Simulation summary

monoclinic La2PdSn2 (C2/m) / DFT-r2SCAN / number of electrons in occupied 5s states per Sn atom 1.3 / centroid of the occupied Sn 5s PDOS (E_F = 0) -7.48 eV / number of electrons in occupied 5p states per Sn atom 2.9 / centroid of the occupied Sn 5p PDOS (E_F = 0) -2.12 eV
monoclinic La8PdAg2 (C2/m) / DFT-r2SCAN / number of electrons in occupied 5d states per La atom 2.3 / centroid of the occupied La 5d PDOS (E_F = 0) -1.19 eV / number of electrons in occupied 4f states per La atom 0.1 / centroid of the occupied La 4f PDOS (E_F = 0) -1.04 eV / number of electrons in occupied 4d states per Pd atom 9.2 / centroid of the occupied Pd 4d PDOS (E_F = 0) -3.35 eV
O3-sodium chromite (R-3m) / r2SCAN+U / number of electrons in occupied 3d states per Cr atom 4.1 / barycentre of the filled part of the Cr 3d band referenced to the valence band edge E_v -2.17 eV / number of electrons in occupied 2p states per O atom 5.1 / barycentre of the filled part of the O 2p band referenced to the valence band edge E_v -3.34 eV
orthorhombic Y4PtSn8 (Pmm2) / DFT-r2SCAN / number of electrons in occupied 5p states per Sn atom 2.7 / centroid of the occupied Sn 5p PDOS (E_F = 0) -2.82 eV
monoclinic BiTcO4F (C2/m) / DFT-r2SCAN / number of electrons in occupied 6s states per Bi atom 1.8 / barycentre of the filled part of the Bi 6s band referenced to the valence band edge E_v -9.41 eV / number of electrons in occupied 6p states per Bi atom 1.1 / barycentre of the filled part of the Bi 6p band referenced to the valence band edge E_v -5.98 eV / number of electrons in occupied 4d states per Tc atom 4.4 / barycentre of the filled part of the Tc 4d band referenced to the valence band edge E_v -5.96 eV
tetragonal Y2Pd3AgGa4 (P-4m2) / DFT-r2SCAN / number of electrons in occupied 4d states per Y atom 1.9 / centroid of the occupied Y 4d PDOS (E_F = 0) -2.30 eV / number of electrons in occupied 4d states per Pd atom 9.3 / centroid of the occupied Pd 4d PDOS (E_F = 0) -3.53 eV / number of electrons in occupied 4d states per Ag atom 9.7 / centroid of the occupied Ag 4d PDOS (E_F = 0) -5.40 eV
cubic FeNiRuAl (F-43m) / DFT-r2SCAN / number of electrons in occupied 3p states per Al atom 2.5 / centroid of the occupied Al 3p PDOS (E_F = 0) -4.18 eV
hexagonal Sc3Zr3MnTe2 (P-62m) / DFT-r2SCAN / number of electrons in occupied 5s states per Te atom 1.7 / centroid of the occupied Te 5s PDOS (E_F = 0) -12.87 eV / number of electrons in occupied 5p states per Te atom 4.5 / centroid of the occupied Te 5p PDOS (E_F = 0) -4.72 eV
tetragonal W2Ru5AlB2 (P4/mbm) / DFT-r2SCAN / number of electrons in occupied 5d states per W atom 4.6 / centroid of the occupied W 5d PDOS (E_F = 0) -3.24 eV / number of electrons in occupied 4d states per Ru atom 7.3 / centroid of the occupied Ru 4d PDOS (E_F = 0) -3.36 eV / number of electrons in occupied 3p states per Al atom 2.1 / centroid of the occupied Al 3p PDOS (E_F = 0) -3.94 eV
orthorhombic Ni14CuGa (Amm2) / DFT-r2SCAN / number of electrons in occupied 4p states per Ga atom 2.7 / centroid of the occupied Ga 4p PDOS (E_F = 0) -4.57 eV
triclinic Mn(H2PO4)2·4H2O (P-1) / r2SCAN+U+rVV10 / number of electrons in occupied 3d states per Mn atom 5.2 / barycentre of the filled part of the Mn 3d band referenced to the valence band edge E_v -1.66 eV / number of electrons in occupied 1s states per H atom 0.4 / barycentre of the filled part of the H 1s band referenced to the valence band edge E_v -8.27 eV / number of electrons in occupied 3p states per P atom 1.1 / barycentre of the filled part of the P 3p band referenced to the valence band edge E_v -6.81 eV
tetragonal PbZrO4 (I4_1md) / DFT-r2SCAN / number of electrons in occupied 2p states per O atom 4.9 / barycentre of the filled part of the O 2p band referenced to the valence band edge E_v -2.00 eV
rhombohedral Ba2La2ZnW2O12 (R-3) / DFT-r2SCAN / number of electrons in occupied 5p states per Ba atom 5.9 / barycentre of the filled part of the Ba 5p band referenced to the valence band edge E_v -10.68 eV / number of electrons in occupied 5d states per La atom 1.1 / barycentre of the filled part of the La 5d band referenced to the valence band edge E_v -2.53 eV / number of electrons in occupied 4f states per La atom 0.2 / barycentre of the filled part of the La 4f band referenced to the valence band edge E_v -1.55 eV
monoclinic ordered Cs0.5Rb1.5TlBr3 (C2/m) / r2SCAN+rVV10 / number of electrons in occupied 6p states per Tl atom 0.8 / number of electrons in occupied 4p states per Br atom 5.7 / barycentre of the filled part of the Br 4p band referenced to the valence band edge E_v -1.03 eV
Cs2RuTe3O12 (R-3m) / DFT-r2SCAN / number of electrons in occupied 5p states per Te atom 1.2 / barycentre of the filled part of the Te 5p band referenced to the valence band edge E_v -7.16 eV / number of electrons in occupied 2p states per O atom 4.9 / barycentre of the filled part of the O 2p band referenced to the valence band edge E_v -3.87 eV
triclinic C13H14CoN2O8S2 (P-1) / r2SCAN+rVV10 / number of electrons in occupied 2p states per C atom 2.7 / barycentre of the filled part of the C 2p band referenced to the valence band edge E_v -5.65 eV / number of electrons in occupied 2p states per O atom 4.9 / barycentre of the filled part of the O 2p band referenced to the valence band edge E_v -4.68 eV / number of electrons in occupied 3p states per S atom 1.4 / barycentre of the filled part of the S 3p band referenced to the valence band edge E_v -7.85 eV
orthorhombic HoPtAl (Pnma) / DFT-r2SCAN / number of electrons in occupied 5d states per Ho atom 2.1 / centroid of the occupied Ho 5d PDOS (E_F = 0) -2.95 eV / number of electrons in occupied 5d states per Pt atom 9.0 / centroid of the occupied Pt 5d PDOS (E_F = 0) -4.07 eV / number of electrons in occupied 3p states per Al atom 2.3 / centroid of the occupied Al 3p PDOS (E_F = 0) -3.23 eV
monoclinic U3Tl2Po6 (C2/m) / r2SCAN+rVV10 / number of electrons in occupied 6d states per U atom 2.2 / centroid of the occupied U 6d PDOS (E_F = 0) -2.88 eV / number of electrons in occupied 5f states per U atom 3.0 / centroid of the occupied U 5f PDOS (E_F = 0) -0.66 eV / number of electrons in occupied 6s states per Tl atom 1.9 / centroid of the occupied Tl 6s PDOS (E_F = 0) -5.42 eV
orthorhombic iron platinum (Pmma) / DFT-r2SCAN / number of electrons in occupied 3d states per Fe atom 6.5 / centroid of the occupied Fe 3d PDOS (E_F = 0) -3.53 eV / number of electrons in occupied 5d states per Pt atom 9.1 / centroid of the occupied Pt 5d PDOS (E_F = 0) -3.79 eV
monoclinic K2Cu5(OH)4Cl8·2H2O (Pc) / r2SCAN+U / number of electrons in occupied 1s states per H atom 0.3 / barycentre of the filled part of the H 1s band referenced to the valence band edge E_v -6.52 eV / number of electrons in occupied 3p states per Cl atom 5.6 / barycentre of the filled part of the Cl 3p band referenced to the valence band edge E_v -1.54 eV
tetragonal Sr2Pt3SnGe4 (P-4m2) / DFT-r2SCAN / number of electrons in occupied 4s states per Ge atom 1.5 / centroid of the occupied Ge 4s PDOS (E_F = 0) -8.87 eV / number of electrons in occupied 4p states per Ge atom 3.0 / centroid of the occupied Ge 4p PDOS (E_F = 0) -3.54 eV
PuPd2GeSi (I4mm) / DFT-r2SCAN / number of electrons in occupied 4s states per Ge atom 1.2 / centroid of the occupied Ge 4s PDOS (E_F = 0) -9.14 eV / number of electrons in occupied 4p states per Ge atom 2.8 / centroid of the occupied Ge 4p PDOS (E_F = 0) -3.25 eV / number of electrons in occupied 3p states per Si atom 2.7 / centroid of the occupied Si 3p PDOS (E_F = 0) -3.49 eV
tetragonal YFeNiGe2 (I-4m2) / DFT-r2SCAN / number of electrons in occupied 4s states per Ge atom 1.4 / centroid of the occupied Ge 4s PDOS (E_F = 0) -9.36 eV / number of electrons in occupied 4p states per Ge atom 3.2 / centroid of the occupied Ge 4p PDOS (E_F = 0) -3.48 eV
monoclinic Ba2BiTe4 (C2/m) / r2SCAN+rVV10 / number of electrons in occupied 5p states per Ba atom 6.0 / centroid of the occupied Ba 5p PDOS (E_F = 0) -13.23 eV / number of electrons in occupied 6s states per Bi atom 1.9 / centroid of the occupied Bi 6s PDOS (E_F = 0) -10.76 eV / number of electrons in occupied 6p states per Bi atom 2.7 / number of electrons in occupied 5s states per Te atom 1.9